Calculated properties

Crystal	Case	Functional	Remark	Initial-state Ga 1s binding-energy shift (relative to its element's mean in the defect-free film) [eV]	Initial-state Ga 1s binding-energy shift (relative to the same atom without the defect) [eV]
low-density amorphous InGaZnO4 (5.53 g/cm³)	Ga atom (bonded to 4 O; 3.17 Å from the defect) at an O vacancy holding two H (charge 0; as two H on metals; the missing O was bonded to 2 In and 1 Zn; nearest metals In at 2.0 Å, Zn at 2.1 Å, In at 2.1 Å, Zn at 3.6 Å and Zn at 3.6 Å)	r2SCAN	not checked against measurements; a learned potential made the glass; with the core hole its sign may differ	-0.28	0.03